Computed values

| Compound | Symmetry | System | Theory | Result |
|---|---|---|---|---|
| Hf$_4$GeC$_2$Bi | P$\bar{6}$m2, hexagonal | - | SOGGA11 | average DOS within approximately ±0.4 eV of the Fermi level 0.420 states/eV per atom |
| Mn$_2$FeAl$_3$ | P4/mmm, tetragonal | - | TM | average DOS within approximately ±0.4 eV of the Fermi level 0.778 states/eV per atom; spin polarisation in the vicinity of the Fermi level -26.87 %; max. atomic spin moment m$_s$ 2.583 Bohr magnetons |
| Ag$_3$Zn$_4$Al$_4$ | P$\bar{1}$, triclinic | neutral V$_{Ag}$ center (next to 2 Ag, 5 Al and 5 Zn), 33-atom cell | r2SCAN meta-GGA | average DOS within approximately ±0.4 eV of the Fermi level 0.300 states/eV per atom |
| Zr3In2Al | P4/mmm | neutral Al-on-Zr antisite (next to 8 In and 4 Zr), 24-atom cell | r2SCAN meta-GGA | average DOS within approximately ±0.4 eV of the Fermi level 0.555 states/eV per atom |
| Zr2PtPdCu2In2 | P-4m2 | - | HSE12 | average DOS within approximately ±0.4 eV of the Fermi level 0.270 states/eV per atom |
| Mg4IrPtSn2 | P-6m2 | - | DFT-LDA | average DOS within approximately ±0.4 eV of the Fermi level 0.219 states/eV per atom |
| Mg$_3$Ag$_2$Al$_7$ | R$\bar{3}$m, rhombohedral | neutral V$_{Mg}$ center (20-fold site), 48-atom cell | r2SCAN meta-GGA | average DOS within approximately ±0.4 eV of the Fermi level 0.329 states/eV per atom |
| Ba$_5$Sr$_5$Mg$_2$ | C2/m, monoclinic | Sc$_{Sr}$ center (13-fold site), 1 in 15 | vdW-DF3-opt1 | average DOS within approximately ±0.4 eV of the Fermi level 1.490 states/eV per atom |